Simulation summary

r2SCAN+rVV10 on rescaled PBEsol geometries run on cubic Cu (space group #225), (331) facet, miscut from (111), without reconstruction (remark: not checked against measurements) finished: surface energy σ = 2.07 J/m² [experimental value: Cu (Fm-3m): mean surface energy 1.67 J/m² (solid-vapour, used for boundary data at 1065 C)]
r2SCAN on r2SCAN+rVV10 geometries run on free-standing α-Al2O3(10-10) slab (corundum, R-3c) with 8 cation layers, indexed on a 4.8 × 4.8 × 13.0 Å cell, 2×1 cell, bare, doped with 1 Y for Al per 123 Å² cell, dopants in the second cation layer (remark: not checked against measurements) finished: solution energy (taking up bixbyite Y2O3 and giving off corundum) = -1.091 eV per Y, E_vac offset change vs. undoped film (dopant-side face − far face) = 0.09 eV
HSE06 on r2SCAN+rVV10 geometries run on 180° DW on (21-30) in wurtzite-type Al0.750Ga0.250N, array of kinks spaced 2.5 cells apart on an IDB*, wall moves as the kinks move, one random distribution of the atoms over 216 sites (remark: not checked against measurements) finished: domain wall formation energy per unit area = 306 mJ/m²
PBEsol on r2SCAN+rVV10 geometries run on freestanding ZrO2 membrane with (001) faces and 6 cation layers, derived from the polar oIII polymorph (Pca2_1), silicon substituted for zirconium in the surface cation layer on the positive polar side, 1 per 53 Å² (1×2) cell, each cell with 2 OH⁻ added on the positive side and 2 H⁺ on the negative, polar axis along c (remark: the same calculation in r2SCAN+rVV10 missed its lab check) finished: Si segregation energy relative to the slab centre (negative if favourable) = -1.028 eV per Si
transition-state theory on HSE06-D3(BJ)//r2SCAN+rVV10 run on amorphous Al2O3 with 7.2×10¹⁴ OH/cm², reaction [C3H4F3S]* + MoCl5 → Cl* + [C3H4F3S]MoCl4 at a full inhibitor layer of CF3C2H4SH (bound by CF3C2H4SH + OH* → C3H4SF3* + H2O; 2.7 per nm²), less one molecule per cell,, 10 Pa gas pressure, 1.11 nm² cell (remark: not checked against measurements; from a constrained structure, not a true saddle; one patch of a glass that a learned potential made; the products lie above the transition state; the slab has a lower form; with estimated vibrations) finished: activation energy for reaction out of the adsorbed state from the Arrhenius equation at 400 °C = 0.59 eV, log10 of the rate constant from the adsorbed state in s⁻¹ at 400 °C = 8.8, log10 of the reactive sticking coefficient at 400 °C = 0.0
r2SCAN+rVV10 on rescaled r2SCAN geometries run on orthorhombic NiSi (space group #62), interstitial chlorine (Cl_i), most stable site, Cl takes a site of Si and pushes that atom out, Cl next to 6 Ni and 3 Si, one Si atom moved from its own site to a site of Ni, host Ni displaced off the lattice sites, Cl taken from Cl2 gas (remark: not checked against measurements; the small cell strains the interstitial, raising its energy) finished: E_sol (no ZPE) = 4.57 eV, solution energy including r2SCAN zero-point energy = 4.59 eV
DFT-PBEsol run on cubic GaAs (space group #216), uniaxial tension along [100] superimposed on a constant hydrostatic tensile stress of 2 GPa, other stress components relaxed, stress and strain relative to the hydrostatic state finished: true stress in tension at 30% strain = 16.6 GPa, true stress in tension at 32.5% strain = 16.4 GPa, true stress in tension at 35% strain = 15.7 GPa
ωB97M-V/SMD//B3LYP-D4 run on reaction HF + Si(OH)(CH2SiH3)3 → SiH3(CH3) + SiF(OH)(CH2SiH3)2 in aqueous solution, un-ionized molecules at 1 M in pure water, without explicit solvation (remark: checked against only a few measurements; the continuum hydrates HF too weakly) finished: Gibbs free energy change for the reaction at 25 °C = -137.7 kJ mol⁻¹, electronic energy change of the reaction = -129.4 kJ mol⁻¹
DFT (LDA) run on antiparallel heterobilayer of HfSe2 on ZrSe2 undergoing interlayer sliding from AbC AcB to AbC BaC, site letters run upward, cations lowercase and anions uppercase, layers constrained to equal in-plane lattice constants (remark: not checked against measurements; rough, as the gap is nearly or fully closed; the LDA lacks long-range dispersion) finished: interlayer binding energy (in AbC AcB stacking) = 12.22 meV/Å²
PBE0-D4//rev-vdW-DF2 run on sublimation 1/2 Ga2(dmae)2Cl4(s) → GaC4Cl2H10NO(g), molecular crystal, SG P21/c, 2 f.u./primitive cell (remark: the same calculation in rev-vdW-DF2 missed its lab check on differences between like compounds) finished: static-lattice sublimation energy = 141.9 kJ mol⁻¹, enthalpy of sublimation at 298 K = 135.5 kJ mol⁻¹
DFT-r2SCAN run on a-In-Ga-O (cation ratio In:Ga = 1:1), O atom (bonded to 2 In and 1 Ga; 2.61 Å from the defect) at an O vacancy holding one H (charge -1; as H on metal; the missing O was bonded to 1 In and 2 Ga; nearest metals In at 1.5 Å, Ga at 1.7 Å, Ga at 2.7 Å, Ga at 3.5 Å and In at 3.7 Å) (remark: not checked against measurements; a learned potential made the glass; metals trap two of the electrons, and in HSE06 such forms are almost never as stable as charge +1; without the cell's charged background, about 0.2 eV higher per unit of positive charge; with the core hole its sign may differ) finished: O 1s binding energy shift in the initial-state approximation, relative to the O mean in the pristine film = 0.32 eV, initial-state O 1s core-level shift (CLS) from the same atom's binding energy in the pristine structure = 0.77 eV
rev-vdW-DF2 on r2SCAN+rVV10 geometries run on single HCl molecule on a suspended graphene membrane with one hydrogen-passivated pore (six atoms of one ring removed, 6 edge sites, one H per site) (remark: r2SCAN+rVV10 missed its lab check on the few such cases measured) finished: energy of the physisorbed state relative to the separated adsorbate and surface = -0.231 eV
B2GP-PLYP-D3(BJ)//ωB97X-D3(BJ) run on dissociative electron ionisation of an isolated HfCl(OH) molecule giving neutral Hf(OH), Cl⁺ and 2 outgoing electrons (remark: not checked against measurements; the spin-orbit correction may lower a closed shell slightly too much) finished: thermochemical reaction threshold ΔE(0 K) = 18.13 eV
DFT-r2SCAN run on aluminum- and titanium-doped Pca2_1 ZrO2 with the two dopants on 12.5% and 6.25% of the cation sites respectively and 3.12% of the O sites vacant for charge compensation, zero external stress, single Zr26Al4Ti2O62 SQS cell, lowest-lying free (unconstrained) switching path found, 32-f.u. cell (remark: not checked against measurements) finished: ferroelectric switching barrier = 8.5 meV per formula unit
DFT-r2SCAN run on rhombohedral InAgSe2 (space group #166) (remark: the lattice has imaginary phonons at 295 K in one or more functionals) finished: a (hexagonal axes) = 3.964 angstrom, c_hex = 19.894 angstrom
transition-state theory on HSE06-D3(BJ)//r2SCAN+rVV10 run on methylated amorphous SiO2 with 2.8 Si-CH3/nm² and 1.4 OH/nm² (model of SiOCH), reaction aniline → NHPh* + H* (by N-H scission, opening one of the surface's Si-O bonds), 10 Pa gas pressure, 1.45 nm² cell (remark: r2SCAN+rVV10 missed its lab check on sticking probabilities; one patch of a glass that a learned potential made; the product can fall back, so it assumes a further step that takes 1 s; the slab may have a lower form) finished: log₁₀ of the net reaction rate per surface site (s⁻¹) at 150 °C, side reactions ignored = -7.1, log₁₀ of the net reaction rate per surface site (s⁻¹) at 250 °C, side reactions ignored = -8.3, log₁₀ of the net reaction rate per surface site (s⁻¹) at 350 °C, side reactions ignored = -9.1, log₁₀ of the net reaction rate per surface site (s⁻¹) at 450 °C, side reactions ignored = -9.7
DFT-r2SCAN run on cubic AlPd (space group #198), palladium vacancy defect (VPd) (remark: this method missed its lab check on diffusion in compounds) finished: effective defect formation energy in the stoichiometric compound at 300 °C = 1.64 eV
LAK with a full core hole on r2SCAN geometries run on amorphous InGaZnO4 with a low mass density of 5.24 g cm⁻³, O atom (neighbours Ga at 1.88 Å (which has 4 O), Ga at 1.92 Å (5 O), In at 2.11 Å (4 O); 3.41 Å from the defect) at an O vacancy (charge 0; the missing O was bonded to 2 In and 2 Zn; nearest metals In at 1.8 Å, In at 2.2 Å, Zn at 2.5 Å and Zn at 2.6 Å), spectral broadening 1 eV, measured ZnO peak used as the energy calibration standard (remark: such values missed their lab check; a learned potential made the glass) finished: E_onset (O K-edge, σ = 0.25 Mb) = 531.30 eV, center of gravity of the O K-edge absorption from 528 to 548 eV = 538.75 eV, O K-edge NEXAFS peak position (1st of 5) = 532.1 eV, energy position of oxygen K-edge XANES peak 2 of 5 = 535.4 eV, energy of the 3rd of 5 absorption maxima at the oxygen K edge = 537.4 eV, O K-edge XANES peak energy (peak 4 of 5) = 539.9 eV
PBEsol on rescaled r2SCAN geometries run on cubic Mo (space group #229), cleavage fracture along a (110) sheet of H_i defects, H coverage 3.56 atoms nm⁻² or 1 per 4 primitive 1×1 cells, no net cell charge, cleavage through a 2.23 Å interlayer gap finished: change in relaxed ideal work of fracture per H atom (energy at the new surface minus that in the bulk, negative if embrittling) = -1.36 eV, relaxed (W_sep − W_sep,pure)/W_sep,pure = -12.6 %
DFT-r2SCAN run on one H atom captured in an O vacancy in a-InGaZnO_x (In:Ga:Zn = 4:2:3), net charge +1, bond lengths: H-Zn 1.82/1.82 Å, H-In 2.13 Å, closest H-O contact: 2.67 Å (remark: a learned potential made the glass; this method's wavenumbers just missed their lab check) finished: largest harmonic wavenumber of the hydrogen vibrations = 1139 1/cm, Bader charge on H = -0.49 e
HSE06 + Boltzmann transport with a constant mean free path run on α-Ta2C (space group P-3m1), r2SCAN structure (remark: not checked against measurements) finished: orbital magnetoresistance with the field perpendicular to the current (three-axis average, field × mean free path = 100 T nm) = 1.7 %, orbital magnetoresistance with the field perpendicular to the current (three-axis average, field × mean free path = 1000 T nm) = 72 %, ordinary (orbital) longitudinal magnetoresistance averaged over three axes at a field–mean-free-path product of 100 T nm = 1.2 %, ordinary (orbital) longitudinal magnetoresistance averaged over three axes at a field–mean-free-path product of 1000 T nm = 40 %
r2SCAN-D4/SMD//B3LYP-D4 run on Ge–H bond scission by OH⁻(aq) in the SiGe model cluster Ge(SiH3)2F–H, 3 additional explicit water molecules, 1 M etchant, associative mechanism (remark: this method missed its lab check; in ωB97M-V/SMD it lies below a neighboring minimum, so is no barrier from that side) finished: G_rel of the 1st TS (Ge–O formation with 2-fold H transfer, 25 °C, separated reactants as reference) = 24.6 kJ mol⁻¹
HSE06 on r2SCAN+rVV10 geometries run on a 5-layer stack of MoS2 in AbA BcB AbA BaB AbA stacking, sites lettered from the bottom, anions in capitals (remark: not checked against measurements) finished: atom-averaged electrostatic potential of layer 2 minus that of layer 1 (counting from the bottom) = -42.6 mV, atom-averaged electrostatic potential of layer 3 minus that of layer 2 (counting from the bottom) = 50.0 mV, atom-averaged electrostatic potential of layer 4 minus that of layer 3 (counting from the bottom) = -0.5 mV, atom-averaged electrostatic potential of layer 5 minus that of layer 4 (counting from the bottom) = -6.4 mV
ωB97M-V//ωB97X-D3(BJ) run on gas-phase dissociation SiMe2(OMe)⁻ → SiMe(OMe)⁻ + CH3 (remark: not checked against measurements) finished: ΔE of dissociation at 0 K = 3.11 eV